Simulation summary

r2SCAN+rVV10 run on F-covered α-cristobalite SiO2(101), 4.9 F per nm², ligand transfer F* + AlH(CH3)2 → H* + AlF(CH3)2, which hands H to a top Si atom (originally bonded to 3 O and 1 F), 1.63 nm² cell (remark: this method missed its lab check on barriers; a higher saddle may lie on the way) finished: activation barrier (from the adsorbed state) = 0.18 eV, transition-state energy (relative to the separated reactants) = -0.35 eV, reverse barrier (from the adsorbed products) = 0.76 eV, overall barrier (largest rise from any state to a later one, desorption included) = 0.61 eV
RPBE//r2SCAN+rVV10 run on InSb (110) surface, otherwise clean, reaction CH3* + H* → CH4(g) (recombinative desorption) at two top atoms that face each other across a trough (In-CH3 and Sb-H), 1.80 nm² cell (remark: r2SCAN+rVV10 missed its lab check on barriers) finished: activation barrier = 0.92 eV, reverse barrier (from the adsorbed products) = 2.20 eV
RPBE//r2SCAN+rVV10 run on Ge(111), with one H on each top Ge atom, etch step (*Ge)SiCl3 + HF(g) → *GeH + SiCl3F(g) (HF breaking the last Si-Ge back bond), 1.25 nm² cell (remark: r2SCAN+rVV10 missed its lab check on barriers) finished: activation barrier (from the adsorbed state) = 1.82 eV, transition-state energy (relative to the separated reactants) = 1.82 eV, reverse barrier (from the adsorbed products) = 2.93 eV
r2SCAN+rVV10 run on F-terminated diamond(100)-(2×1) with one F per dimer atom, etch step H(g) → H (on its neighbour C), with the surface's C-C parted (the first reaction of H• near the C-C back bond of (*C)2(*CF)CF), 1.01 nm² cell (remark: this method missed its lab check on barriers; a higher saddle may lie on the way; another bond may react more easily; semilocal DFT tends to lower or remove radicals' barriers) finished: activation barrier (from the adsorbed state) = 1.43 eV, transition-state energy (relative to the separated reactants) = 1.39 eV, reverse barrier = 0.94 eV
HSE06-D3(BJ)//r2SCAN+rVV10 run on clean (110) face of InAs, reaction Sb(CH3)3(g) → Sb(CH3)2* + CH3* (dissociative adsorption; Sb(CH3)2 goes to the As atom and CH3 to the In atom) at two bonded surface atoms (bare In and bare As), 1.57 nm² cell (remark: r2SCAN+rVV10 missed its lab check on barriers; a higher saddle may lie on the way) finished: activation barrier (from the adsorbed state) = 2.08 eV, transition-state energy (relative to the separated reactants) = 0.79 eV, reverse barrier = 2.14 eV
ωB97M-V//r2SCAN+rVV10 run on Si(100)-(2×1), with one F on each dimer atom, etch step (*Si)GeF3 → *SiF + GeF2(g) (GeF2 leaving; once the site has reacted with 2 F2; Ge in place of the reacting Si atom), 1.18 nm² cell (remark: r2SCAN+rVV10 missed its lab check on barriers) finished: activation barrier = 1.20 eV
r2SCAN+rVV10 run on GaSb (110) surface, otherwise clean, reaction C2H5* → H* + C2H4(g) (β-hydride elimination; the group's β H atom goes to a surface Sb atom that is three or more bonds from its site) at two bonded surface atoms (Ga-C2H5 and bare Sb), 1.58 nm² cell (remark: not checked against measurements) finished: activation barrier = 1.82 eV, reverse barrier (from the adsorbed products) = 0.07 eV
HSE06-D3(BJ)//r2SCAN+rVV10 run on (10-10) face of AlN with all outermost Al singly NH2-terminated and all outermost N singly H-terminated, reaction N-AlMe2* + H → N-AlMe(CH2)* + H2 (hydrogen abstraction by a radical; following N-H* + AlMe3 → N-AlMe2* + CH4; the grafted Al is bonded to one N and one NH2 of the surface), 0.93 nm² cell (remark: not checked against measurements) finished: activation barrier (from the adsorbed state) = 0.33 eV